Relaxed structures from a DFT study of an As vacancy near the interface of HfO2 on In-terminated InAs(001)

They can include metastable forms and reference structures, such as a clean host or a free molecule. Learned potentials proposed many of the starting structures, and made any amorphous part.

A periodic cell (As39H2Hf42In48O95, charge +3), relaxed in r2SCAN:
226
Lattice="12.2171 0 0 0 12.2171 0 -0.5656 0.4822 28.2393" pbc="T T T"
O 0.888 0.739 0.061
In 5.893 3.266 0.221
In 12.047 2.758 0.26
In 8.622 6.88 0.416
In 9.294 11.895 0.463
In 2.863 0.098 0.753
In 2.775 6.506 0.75
As 10.674 7.954 1.609
As 1.223 4.622 1.712
As 7.385 4.891 1.709
As 10.375 1.612 1.85
As 7.362 10.774 1.79
As 4.574 1.668 1.927
As 4.541 8.017 1.855
As 1.308 10.675 2.04
In 2.906 3.23 3.236
In 11.912 6.213 3.187
In 9.041 9.282 3.236
In 8.866 3.289 3.253
In 5.914 6.334 3.348
In 5.992 0.106 3.424
In 12.007 0.131 3.351
In 2.915 9.258 3.489
As 1.367 1.697 4.799
As 10.459 4.715 4.813
As 4.363 4.776 4.823
As 1.285 7.662 4.813
As 7.51 7.813 4.843
As 7.474 1.714 4.882
As 10.458 10.836 4.863
As 4.44 10.835 4.952
In 2.843 0.155 6.343
In 5.894 3.243 6.322
In 12.039 3.2 6.307
In 8.966 6.244 6.346
In 12.039 9.28 6.29
In 8.986 0.165 6.389
In 2.809 6.218 6.37
In 6.004 9.318 6.396
As 4.394 7.771 7.84
As 4.356 1.711 7.851
As 10.556 1.666 7.888
As 1.283 4.733 7.934
As 7.419 4.75 7.891
As 10.524 7.763 7.857
As 1.358 10.781 7.863
As 7.507 10.833 7.967
In 5.887 0.185 9.324
In 9.017 3.237 9.321
In 2.819 3.179 9.382
In 5.884 6.291 9.374
In 12.002 6.3 9.444
In 2.898 9.257 9.375
In 9.07 9.26 9.427
In -0.178 12.28 9.37
As 7.48 1.694 10.789
As 1.28 1.646 10.9
As 4.347 4.761 10.917
As 4.366 10.857 10.902
As 10.441 4.784 10.961
As 7.449 7.754 10.964
As 1.33 7.852 11.047
As 10.678 10.678 10.997
In 6.301 9.726 12.213
In 8.965 12.243 12.173
In 5.98 3.243 12.279
In 2.437 5.88 12.296
In 11.913 3.138 12.377
In 2.842 12.396 12.401
In 9.013 6.349 12.553
In -0.031 9.329 12.813
As 10.241 1.641 13.736
As 4.513 1.685 13.705
As 7.477 4.62 14.009
As 7.792 10.788 14.012
As 1.218 4.458 14.127
As 10.596 7.64 14.214
As 1.511 11.087 14.248
In 6.053 12.388 15.117
In 3.186 3.163 15.342
In 11.785 0.438 15.401
In 8.575 2.64 15.519
In 11.481 5.513 15.548
In 6.074 5.552 15.898
In 9.493 9.287 15.923
O 4.048 4.965 16.036
O 11.071 10.781 16.066
O 10.017 4.127 16.167
O 5.126 10.894 16.227
In 3.077 10.261 16.252
O 6.717 1.755 16.437
O 2.756 1.656 16.642
O -0.112 2.07 16.771
H 8.048 9.351 16.86
O 9.494 1.637 17.192
O 1.518 9.311 17.358
O 10.818 8.365 17.556
O 11.76 5.366 17.695
O 5.622 6.368 17.716
O 8.368 6.526 17.683
O 4.08 9.153 17.79
Hf -0.304 10.161 17.808
Hf 10.709 3.227 17.868
Hf 1.452 1.706 18.048
Hf 3.798 5.363 18.085
O 4.718 3.422 18.242
Hf 5.695 10.399 18.216
Hf 5.835 1.854 18.294
O 0.769 11.967 18.264
O 2.276 3.966 18.515
Hf 10.195 6.697 18.529
O 7.523 11.421 18.538
O 4.896 12.319 18.489
O 10.09 10.885 18.636
O 2.244 6.593 18.679
Hf 9.077 0.508 18.84
Hf 7.07 6.838 19.12
Hf 2.553 8.706 19.127
O 6.885 8.918 19.057
O 0.119 3.1 19.217
O 9.741 4.618 19.171
O 7.568 2.053 19.256
Hf 0.739 5.178 19.471
O 2.616 1.365 19.687
O 10.028 2.151 19.654
O 0.445 9.621 19.712
O 2.863 10.654 19.73
Hf 8.613 9.98 19.782
O 8.995 7.777 19.87
O 4.348 5.176 20.012
O 11.73 6.886 19.967
O 7.214 5.067 20.099
Hf 3.484 3.256 20.231
O 4.313 7.952 20.164
O 5.301 10.495 20.243
O 5.069 1.946 20.391
Hf 8.457 3.514 20.356
Hf 1.194 11.489 20.489
Hf 4.215 12.18 20.465
O 11.72 12.535 20.565
O 8.988 11.864 20.763
O 2.14 4.925 20.981
Hf 11.534 2.386 21.132
O 1.825 7.874 21.117
Hf -0.082 8.418 21.309
O 10.205 9.537 21.251
O -0.299 4.566 21.381
Hf 3.458 6.539 21.432
O 6.857 7.313 21.453
Hf 5.603 8.941 21.502
O 7.655 9.779 21.717
O 1.21 2.538 21.849
O 2.63 12.19 21.834
O 5.782 12.386 21.901
O 9.725 3.249 22.001
O 8.863 5.862 22.046
Hf 8.861 7.962 22.047
O 6.976 3.296 22.052
Hf 10.548 11.522 22.126
O 0.385 10.455 22.187
O 3.721 2.928 22.254
Hf 6.896 5.306 22.377
O 4.988 5.614 22.508
Hf 5.497 1.984 22.623
O 11.174 1.167 22.717
O 10.838 7.447 22.661
Hf 10.552 5.109 22.823
O 4.223 8.077 22.761
Hf 1.41 4.487 22.891
O 5.557 10.136 23.223
Hf 7.126 11.441 23.2
Hf 2.302 1.477 23.254
O 2.725 5.902 23.312
O 9.014 12.28 23.42
O 0.08 5.654 23.835
Hf 9.836 1.959 24.012
O 8.584 8.063 23.988
O 4.077 1.085 24.095
O 6.675 1.073 24.108
O 11.105 3.52 24.126
O 10.825 10.641 24.061
O 1.887 3.188 24.323
O 0.998 0.434 24.356
O 6.833 5.36 24.37
Hf 4.525 6.15 24.441
Hf 0.716 10.599 24.417
Hf 4.255 9.271 24.564
O 9.821 5.742 24.684
O 0.365 8.59 24.697
O 2.736 10.598 24.72
Hf 10.579 7.832 24.834
O 8.375 3.038 24.887
O 7.743 10.546 24.969
O 5.752 7.83 25.058
O 3.184 7.661 25.245
O 4.133 4.544 25.425
O 10.631 0.957 25.547
Hf 11.584 4.817 25.725
Hf 7.458 8.596 25.741
Hf 9.598 11.215 25.684
Hf 8.26 4.879 25.913
Hf 7.001 1.839 25.971
Hf 3.914 12.265 26.009
Hf 1.349 7.376 26.101
O 9.692 9.143 26.055
O 5.05 10.445 26.051
O 1.37 5.346 26.187
Hf 0.34 1.012 26.317
Hf 2.537 3.677 26.307
O 11.522 6.824 26.267
O 0.22 11.113 26.343
O 2.422 1.452 26.488
O 0.263 3.13 26.576
O 8.098 6.771 26.613
O 8.213 0.494 26.654
O 5.273 1.28 26.702
O 6.914 3.652 26.985
O 10.026 4.345 26.969
H 2.909 6.726 27.392
O 1.022 8.451 27.745
O 6.918 8.903 27.675
O 10.086 11.181 27.686
O 3.501 11.493 27.855
O 3.371 4.087 28.001
In -0.404 10.004 28.187
In 5.172 10.108 28.218

A periodic cell (As39H2Hf42In48O95, charge -2, net moment 1 μB), relaxed in r2SCAN:
226
Lattice="12.2171 0 0 0 12.2171 0 -0.5656 0.4822 28.2393" pbc="T T T"
O 0.878 0.74 0.05
In 5.885 3.226 0.196
In 12.025 2.756 0.258
In 8.604 6.882 0.406
In 9.27 11.899 0.438
In 2.845 0.098 0.741
In 2.765 6.496 0.747
As 10.666 7.945 1.594
As 1.211 4.612 1.711
As 7.365 4.869 1.692
As 10.362 1.593 1.849
As 4.541 7.996 1.848
As 7.355 10.766 1.784
As 4.56 1.653 1.93
As 1.295 10.653 2.018
In 11.9 6.201 3.199
In 9.021 9.251 3.245
In 2.885 3.212 3.259
In 8.84 3.262 3.264
In 5.965 0.073 3.437
In 11.987 0.089 3.362
In 5.895 6.293 3.363
In 2.889 9.223 3.486
As 1.351 1.655 4.795
As 4.345 4.74 4.846
As 10.447 4.684 4.801
As 1.276 7.625 4.826
As 7.493 7.772 4.844
As 7.459 1.67 4.884
As 4.427 10.777 4.945
As 10.441 10.791 4.872
In 12.017 3.156 6.326
In 12.004 9.216 6.339
In 5.864 3.17 6.365
In 2.798 6.189 6.43
In 8.954 6.198 6.373
In 5.963 9.247 6.44
In 2.829 12.315 6.357
In 8.95 12.317 6.428
As 4.35 1.602 7.869
As 10.533 1.612 7.884
As 1.256 4.676 7.94
As 7.403 4.691 7.875
As 4.373 7.724 7.903
As 10.492 7.701 7.892
As 1.35 10.722 7.856
As 7.475 10.757 7.985
In 2.8 3.095 9.391
In 8.98 3.169 9.357
In 5.876 6.195 9.445
In 12.022 12.213 9.384
In 5.846 12.274 9.429
In 11.981 6.234 9.516
In 2.87 9.24 9.476
In 8.989 9.157 9.51
As 7.449 1.614 10.807
As 1.263 1.566 10.899
As 4.341 4.604 10.867
As 10.378 4.724 10.973
As 7.415 7.647 11.028
As 1.343 7.734 11.04
As 10.65 10.607 10.972
As 4.411 10.718 11.03
In 8.939 12.159 12.192
In 11.849 3.054 12.367
In 6.074 3.263 12.363
In 2.827 12.309 12.433
In 2.827 6.069 12.472
In 8.796 6.076 12.694
In 5.936 9.15 12.679
In -0.009 9.268 12.781
As 4.496 1.674 13.709
As 10.145 1.619 13.762
As 1.18 4.439 13.937
As 7.724 10.685 13.931
As 10.516 7.612 14.134
As 7.054 4.804 14.249
As 1.537 10.954 14.264
In 4.085 6.924 14.784
In 6.028 12.289 15.085
In 11.837 0.402 15.283
In 3.171 3.298 15.275
In 11.546 5.536 15.439
In 8.444 2.838 15.455
In 9.443 9.383 15.764
O 3.627 5.223 16.049
In 3.374 9.469 15.955
O 11.08 10.786 16.04
O 10.083 4.164 16.091
O 5.231 10.749 16.234
O 6.744 1.564 16.438
O 2.735 1.793 16.593
O -0.169 1.991 16.781
H 8.236 9.397 16.999
O 9.384 1.787 17.194
O 1.592 9.24 17.373
O 11.807 5.423 17.646
O 10.904 8.397 17.57
O 8.473 6.604 17.677
Hf -0.215 10.147 17.73
Hf 10.698 3.266 17.792
O 4.939 3.484 17.862
O 5.567 6.475 17.916
Hf 1.455 1.761 17.988
O 4.168 9.124 17.95
Hf 4.04 5.274 18.066
Hf 5.857 1.858 18.208
Hf 5.723 10.406 18.188
O 0.794 11.965 18.258
Hf 10.262 6.764 18.497
O 4.901 12.319 18.488
O 2.333 3.845 18.596
O 10.144 10.963 18.619
O 7.553 11.451 18.568
O 2.351 6.536 18.747
Hf 9.085 0.552 18.782
Hf 7.105 6.869 19.02
O 9.749 4.624 19.141
Hf 2.595 8.702 19.122
O 6.958 8.947 19.063
O 0.099 3.156 19.181
O 7.534 2.073 19.282
Hf 0.832 5.249 19.335
O 2.5 1.209 19.671
O 10.038 2.16 19.66
O 0.441 9.68 19.697
Hf 8.686 10.022 19.734
O 2.903 10.594 19.844
O 9.115 7.849 19.9
O -0.4 6.882 19.973
O 4.291 4.943 20.121
O 7.245 5.119 20.118
O 4.36 7.911 20.238
Hf 8.466 3.539 20.313
O 5.349 10.501 20.27
O 4.899 2.01 20.378
Hf 3.212 3.201 20.421
Hf 1.247 11.6 20.359
Hf 4.242 12.166 20.438
O 11.732 0.365 20.58
O 9.011 11.908 20.764
O 2.047 5.016 21.021
Hf 11.544 2.45 21.078
O 1.857 7.917 21.146
Hf -0.037 8.469 21.263
O 10.242 9.618 21.287
Hf 3.468 6.508 21.399
O -0.31 4.531 21.474
O 6.905 7.36 21.488
Hf 5.616 8.946 21.504
O 1.361 2.599 21.714
O 7.687 9.82 21.724
O 2.673 12.254 21.849
O 5.849 12.45 21.828
O 6.967 3.33 22.028
O 9.703 3.269 22.004
Hf 8.89 8.018 22.021
O 8.881 5.91 22.071
Hf 10.603 11.581 22.079
O 0.43 10.521 22.187
Hf 6.907 5.355 22.31
O 3.741 3.011 22.42
O 5.008 5.68 22.517
Hf 5.51 2.035 22.57
O 11.258 1.262 22.719
O 10.865 7.492 22.653
Hf 10.549 5.146 22.832
O 4.238 8.106 22.805
Hf 1.386 4.548 22.924
Hf 7.174 11.465 23.093
Hf 2.33 1.496 23.247
O 5.575 10.204 23.221
O 2.734 5.929 23.329
O 9.054 12.335 23.407
O 0.069 5.721 23.875
Hf 9.851 2.004 23.962
O 8.618 8.096 23.993
O 10.856 10.693 24.048
O 4.074 1.064 24.111
O 6.684 1.119 24.058
O 11.093 3.579 24.161
O 1.81 3.195 24.331
O 6.847 5.385 24.347
Hf 0.736 10.627 24.35
O 1.031 0.456 24.369
Hf 4.542 6.198 24.43
Hf 4.279 9.307 24.547
O 9.82 5.784 24.708
O 0.389 8.626 24.702
O 2.752 10.616 24.736
Hf 10.602 7.859 24.81
O 8.394 3.068 24.882
O 7.779 10.587 24.918
O 5.78 7.873 25.061
O 3.209 7.699 25.273
O 4.116 4.587 25.42
O 10.64 1.003 25.528
Hf 9.622 11.259 25.638
Hf 7.492 8.647 25.714
Hf 11.567 4.853 25.753
Hf 7.003 1.857 25.918
Hf 8.237 4.915 25.877
O 9.727 9.184 26.04
Hf 3.919 12.286 26
Hf 1.361 7.403 26.093
O 5.077 10.483 26.055
O 1.367 5.371 26.196
Hf 0.339 1.029 26.296
Hf 2.529 3.7 26.291
O 11.528 6.867 26.278
O 0.213 11.141 26.322
O 2.429 1.478 26.502
O 8.211 0.525 26.632
O 0.256 3.156 26.594
O 8.086 6.799 26.605
O 5.283 1.308 26.697
O 6.892 3.67 26.946
O 10.012 4.378 26.99
H 2.906 6.728 27.393
O 1.034 8.468 27.742
O 6.942 8.936 27.663
O 10.078 11.213 27.662
O 3.497 11.498 27.853
O 3.364 4.082 27.995
In -0.418 10.021 28.139
In 5.172 10.112 28.207

A periodic cell (As39H2Hf42In48O95, charge -4, net moment 1 μB), relaxed in r2SCAN:
226
Lattice="12.2171 0 0 0 12.2171 0 -0.5656 0.4822 28.2393" pbc="T T T"
O 0.868 0.746 0.047
In 12.031 2.764 0.244
In 5.898 3.251 0.211
In 8.619 6.891 0.412
In 9.289 11.919 0.441
In 2.86 0.126 0.718
In 2.769 6.523 0.769
As 10.672 7.97 1.6
As 1.21 4.634 1.703
As 7.369 4.903 1.698
As 10.367 1.624 1.846
As 7.357 10.797 1.771
As 4.565 1.677 1.931
As 4.542 8.035 1.854
As 1.312 10.694 2.016
In 11.921 6.238 3.209
In 9.023 9.292 3.245
In 2.893 3.251 3.258
In 8.852 3.301 3.272
In 5.979 0.106 3.442
In 12.002 0.131 3.363
In 5.91 6.345 3.372
In 2.898 9.273 3.502
As 1.353 1.712 4.79
As 10.457 4.733 4.799
As 4.341 4.804 4.828
As 1.284 7.677 4.831
As 7.458 1.723 4.879
As 7.501 7.826 4.85
As 10.439 10.845 4.856
As 4.431 10.834 4.955
In 12.039 3.226 6.343
In 11.998 9.28 6.34
In 2.847 0.183 6.371
In 8.957 0.158 6.427
In 5.87 3.253 6.356
In 2.82 6.257 6.449
In 8.988 6.269 6.386
In 5.957 9.294 6.46
As 1.336 10.812 7.825
As 4.339 1.734 7.864
As 10.534 1.685 7.874
As 1.27 4.752 7.949
As 7.419 4.765 7.856
As 4.384 7.776 7.93
As 10.513 7.772 7.909
As 7.472 10.831 7.969
In 5.835 0.163 9.384
In 8.994 3.256 9.357
In -0.175 12.316 9.394
In 2.833 3.233 9.462
In 5.928 6.251 9.488
In 8.966 9.219 9.516
In 2.834 9.33 9.463
In -0.176 6.337 9.558
As 7.458 1.692 10.78
As 1.25 1.696 10.919
As 10.66 10.678 10.927
As 4.397 10.839 10.923
As 4.314 4.789 10.952
As 10.397 4.812 10.962
As 1.426 7.787 11.087
As 7.35 7.816 11.066
In 8.97 12.238 12.16
In 5.986 3.288 12.305
In 11.919 3.242 12.447
In 2.763 12.301 12.379
In 8.834 6.251 12.619
In 5.475 9.041 12.745
In -0.004 9.32 12.743
In 3.296 6.641 12.777
As 4.463 1.647 13.659
As 10.201 1.68 13.739
As 7.609 10.707 13.719
As 1.274 4.754 13.916
As 7.19 4.754 14.149
As 10.514 7.677 14.158
As 1.535 10.941 14.26
In 6.109 12.367 15.033
In 2.994 3.2 15.144
In 11.861 0.381 15.252
In 5.147 6.428 15.262
In 8.482 2.801 15.459
In 11.532 5.551 15.474
In 9.282 9.595 15.531
In 3.979 9.294 15.556
O 11.015 10.811 16.045
O 10.06 4.16 16.128
O 3.832 4.875 16.103
O 5.521 10.779 16.25
O 6.675 1.679 16.447
O 2.662 1.752 16.561
O -0.201 1.977 16.798
H 8.275 9.396 16.929
O 9.354 1.744 17.218
O 1.448 9.115 17.422
O 10.849 8.353 17.645
O 11.771 5.381 17.697
O 8.401 6.537 17.719
Hf -0.287 10.069 17.71
Hf 10.679 3.23 17.808
O 5.556 6.334 17.777
O 4.188 9.081 17.809
Hf 1.43 1.712 17.994
Hf 3.92 5.223 18.069
Hf 5.732 10.364 18.192
Hf 5.841 1.775 18.259
O 4.685 3.299 18.32
O 0.773 11.943 18.27
Hf 10.211 6.725 18.521
O 4.883 12.26 18.502
O 2.254 3.859 18.591
O 10.108 10.939 18.649
O 7.529 11.434 18.629
O 2.341 6.494 18.725
Hf 9.081 0.514 18.815
Hf 7.016 6.813 19.02
Hf 2.603 8.672 18.957
O 6.958 8.896 19.037
O 0.067 3.103 19.208
O 9.721 4.579 19.173
O 7.52 2.034 19.31
Hf 0.772 5.173 19.401
O 2.542 1.208 19.661
O 10.012 2.12 19.685
O 0.331 9.714 19.727
Hf 8.676 9.974 19.745
O 2.879 10.541 19.779
O 9.067 7.799 19.923
O 11.773 6.853 19.996
O 4.332 5.014 20.118
O 7.219 5.083 20.13
O 4.451 7.829 20.197
Hf 3.401 3.193 20.273
Hf 8.45 3.502 20.338
O 5.329 10.437 20.287
Hf 1.219 11.544 20.318
O 4.978 1.87 20.465
Hf 4.221 12.091 20.461
O 11.717 12.544 20.601
O 8.995 11.867 20.814
O 2.091 4.944 21.002
Hf 11.529 2.395 21.101
O 1.86 7.897 21.073
Hf -0.037 8.438 21.238
O 10.218 9.567 21.306
O -0.308 4.523 21.432
Hf 3.45 6.513 21.378
O 6.907 7.317 21.525
Hf 5.615 8.893 21.514
O 7.676 9.771 21.727
O 1.274 2.538 21.771
O 2.649 12.18 21.837
O 5.824 12.346 21.893
O 9.704 3.236 22.023
Hf 8.89 7.97 22.027
O 6.948 3.291 22.054
O 8.88 5.86 22.081
Hf 10.598 11.528 22.099
O 0.414 10.483 22.216
O 3.719 2.958 22.33
Hf 6.899 5.318 22.331
O 5.004 5.675 22.521
Hf 5.489 1.966 22.582
O 11.22 1.201 22.74
O 10.869 7.46 22.671
Hf 10.563 5.112 22.828
O 4.19 8.104 22.786
Hf 1.414 4.483 22.887
Hf 7.182 11.41 23.101
Hf 2.313 1.46 23.203
O 2.729 5.897 23.316
O 5.603 10.131 23.26
O 9.056 12.273 23.465
O 0.092 5.656 23.855
Hf 9.837 1.968 23.977
O 8.616 8.068 24.006
O 4.071 1.055 24.096
O 6.699 1.081 24.071
O 10.853 10.635 24.077
O 11.092 3.537 24.157
O 1.854 3.162 24.323
Hf 0.736 10.601 24.347
O 1.034 0.435 24.369
O 6.859 5.357 24.361
Hf 4.514 6.166 24.425
Hf 4.272 9.276 24.551
O 9.834 5.76 24.706
O 0.399 8.603 24.717
O 2.754 10.599 24.731
Hf 10.601 7.849 24.812
O 8.392 3.048 24.893
O 7.766 10.547 24.951
O 5.763 7.832 25.064
O 3.196 7.669 25.272
O 4.128 4.547 25.407
O 10.638 0.98 25.543
Hf 9.606 11.227 25.644
Hf 11.588 4.829 25.732
Hf 7.48 8.609 25.714
Hf 6.995 1.838 25.921
Hf 8.248 4.894 25.881
Hf 3.909 12.261 25.987
Hf 1.358 7.387 26.111
O 9.719 9.156 26.059
O 5.061 10.458 26.059
O 1.382 5.355 26.193
Hf 0.336 1.005 26.295
Hf 2.533 3.673 26.283
O 11.536 6.841 26.269
O 0.232 11.127 26.334
O 2.43 1.455 26.52
O 8.206 0.513 26.636
O 0.275 3.14 26.577
O 8.093 6.775 26.617
O 5.274 1.279 26.682
O 6.899 3.654 26.958
O 10.034 4.355 26.982
H 2.906 6.723 27.415
O 6.938 8.921 27.661
O 10.08 11.209 27.667
O 1.029 8.464 27.754
O 3.497 11.496 27.849
O 3.379 4.075 27.977
In -0.411 10.031 28.16
In 5.177 10.115 28.211

A periodic cell (As39H2Hf42In48O95, charge -4, net moment 1 μB), relaxed in r2SCAN:
226
Lattice="12.2171 0 0 0 12.2171 0 -0.5656 0.4822 28.2393" pbc="T T T"
O 0.92 0.737 0.038
In 5.897 3.228 0.206
In 12.076 2.753 0.256
In 8.591 6.896 0.414
In 9.285 11.905 0.436
In 2.857 0.078 0.776
In 2.767 6.513 0.751
As 10.68 7.939 1.582
As 1.231 4.613 1.713
As 7.369 4.877 1.69
As 10.388 1.599 1.834
As 4.554 8.006 1.84
As 7.363 10.774 1.776
As 4.576 1.646 1.937
As 1.297 10.64 2.031
In 11.913 6.201 3.203
In 9.034 9.249 3.238
In 2.898 3.204 3.269
In 8.846 3.253 3.256
In 11.99 0.089 3.372
In 5.899 6.293 3.369
In 5.982 0.071 3.451
In 2.903 9.214 3.497
As 1.362 1.65 4.804
As 10.454 4.676 4.797
As 1.297 7.614 4.835
As 7.501 7.773 4.842
As 7.476 1.666 4.896
As 4.361 4.73 4.859
As 10.451 10.783 4.879
As 4.439 10.772 4.955
In 12.028 3.156 6.335
In 12.027 9.212 6.345
In 5.876 3.154 6.388
In 2.823 6.186 6.45
In 8.959 6.191 6.374
In 2.841 12.312 6.376
In 8.951 12.3 6.443
In 5.974 9.239 6.46
As 4.375 1.576 7.902
As 10.541 1.603 7.886
As 1.278 4.667 7.948
As 7.405 4.693 7.888
As 4.392 7.717 7.931
As 10.505 7.696 7.882
As 1.373 10.708 7.875
As 7.481 10.748 8.009
In 2.83 3.094 9.404
In 8.982 3.159 9.357
In -0.182 12.207 9.385
In 5.913 6.21 9.493
In 11.989 6.228 9.505
In 8.999 9.133 9.516
In 2.912 9.255 9.52
In 5.825 12.209 9.494
As 7.443 1.606 10.805
As 1.291 1.549 10.897
As 4.336 4.627 10.896
As 10.406 4.702 10.965
As 1.33 7.738 11.032
As 10.66 10.601 10.968
As 7.438 7.679 11.061
As 4.491 10.609 11.14
In 8.954 12.16 12.181
In 11.86 3.023 12.357
In 6.075 3.261 12.366
In 2.856 12.254 12.393
In 2.764 6.068 12.5
In 8.825 6.073 12.665
In -0.011 9.263 12.788
In 5.878 8.846 12.974
As 4.479 1.661 13.683
As 10.156 1.61 13.757
As 1.135 4.436 13.946
As 7.673 10.715 13.88
As 7.082 4.803 14.233
As 10.498 7.637 14.157
As 1.538 10.968 14.257
In 4.125 7.035 14.671
In 6.006 12.309 15.094
In 3.14 3.293 15.221
In 11.864 0.417 15.269
In 8.456 2.854 15.425
In 11.528 5.563 15.459
In 9.355 9.536 15.63
In 3.303 9.428 15.949
O 3.757 5.167 16.001
O 11.068 10.818 16.045
O 10.082 4.166 16.101
O 5.232 10.749 16.233
O 6.663 1.656 16.434
O 2.753 1.833 16.613
O -0.159 1.999 16.786
H 8.347 9.371 17.031
O 9.374 1.772 17.169
O 1.567 9.267 17.381
O 10.948 8.393 17.622
O 11.801 5.41 17.673
O 8.475 6.584 17.678
Hf -0.249 10.148 17.727
Hf 10.698 3.252 17.787
O 5.576 6.483 17.868
O 4.142 9.124 17.948
Hf 1.467 1.772 18.006
Hf 3.971 5.389 17.989
Hf 5.831 1.855 18.23
O 4.742 3.45 18.219
Hf 5.696 10.396 18.173
O 0.807 11.992 18.284
Hf 10.268 6.768 18.495
O 7.543 11.446 18.547
O 4.899 12.319 18.483
O 2.291 3.935 18.56
O 10.14 10.97 18.628
O 2.335 6.574 18.732
Hf 9.075 0.55 18.763
Hf 7.101 6.858 19.005
O 6.937 8.939 19.05
O 9.751 4.611 19.146
Hf 2.568 8.722 19.125
O 0.099 3.132 19.191
O 7.536 2.072 19.253
Hf 0.802 5.207 19.392
O 10.025 2.146 19.64
O 2.565 1.287 19.673
O 0.45 9.695 19.703
Hf 8.667 10.017 19.715
O 2.903 10.622 19.826
O 9.088 7.846 19.889
O 11.799 6.901 19.982
O 4.359 5.127 20.083
O 7.248 5.11 20.108
Hf 3.48 3.311 20.205
O 4.331 7.964 20.248
Hf 8.467 3.532 20.302
O 5.351 10.512 20.27
O 5.028 1.957 20.397
Hf 1.238 11.602 20.361
Hf 4.242 12.172 20.446
O 11.718 0.359 20.581
O 8.989 11.902 20.761
O 2.12 4.957 20.992
Hf 11.529 2.436 21.086
O 1.84 7.91 21.155
Hf -0.052 8.47 21.258
O 10.232 9.606 21.269
O -0.301 4.58 21.397
Hf 3.466 6.536 21.408
O 6.893 7.354 21.483
Hf 5.617 8.951 21.498
O 7.683 9.814 21.716
O 1.216 2.567 21.827
O 2.664 12.24 21.838
O 5.825 12.416 21.877
O 6.968 3.326 22.035
O 9.714 3.284 21.986
Hf 8.884 8.014 22.009
O 8.884 5.912 22.061
Hf 10.58 11.568 22.072
O 0.415 10.524 22.183
O 3.718 2.974 22.268
Hf 6.91 5.35 22.308
O 5.006 5.655 22.517
Hf 5.497 2.021 22.573
O 11.189 1.231 22.708
O 10.863 7.494 22.65
Hf 10.563 5.146 22.803
O 4.25 8.092 22.812
Hf 1.408 4.515 22.876
Hf 7.169 11.458 23.111
Hf 2.322 1.508 23.209
O 5.582 10.18 23.229
O 2.735 5.92 23.322
O 9.043 12.31 23.433
O 0.086 5.692 23.84
Hf 9.848 1.993 23.98
O 8.618 8.099 23.982
O 10.849 10.671 24.044
O 4.091 1.114 24.088
O 6.694 1.113 24.067
O 11.102 3.564 24.127
O 1.021 0.465 24.338
O 1.88 3.216 24.314
O 6.859 5.4 24.339
Hf 0.735 10.631 24.337
Hf 4.544 6.2 24.421
Hf 4.279 9.309 24.553
O 9.833 5.783 24.68
O 0.397 8.626 24.69
O 2.756 10.629 24.705
Hf 10.604 7.865 24.796
O 8.387 3.075 24.865
O 7.769 10.576 24.934
O 5.774 7.87 25.075
O 3.204 7.703 25.266
O 4.136 4.595 25.42
O 10.648 0.998 25.529
Hf 9.617 11.251 25.632
Hf 11.578 4.846 25.721
Hf 7.496 8.634 25.714
Hf 7.008 1.866 25.918
Hf 8.252 4.919 25.873
O 9.727 9.179 26.035
O 5.068 10.498 26.042
Hf 3.922 12.306 25.981
Hf 1.363 7.4 26.087
O 1.368 5.368 26.191
Hf 0.36 1.022 26.286
Hf 2.542 3.702 26.278
O 11.533 6.861 26.252
O 0.228 11.139 26.308
O 2.436 1.49 26.453
O 8.218 0.533 26.624
O 0.262 3.146 26.561
O 8.1 6.799 26.604
O 5.285 1.317 26.689
O 6.908 3.679 26.94
O 10.021 4.378 26.954
H 2.902 6.724 27.393
O 10.087 11.216 27.648
O 1.039 8.471 27.728
O 6.947 8.952 27.651
O 3.487 11.519 27.827
O 3.377 4.065 27.985
In -0.416 10.019 28.144
In 5.173 10.131 28.201
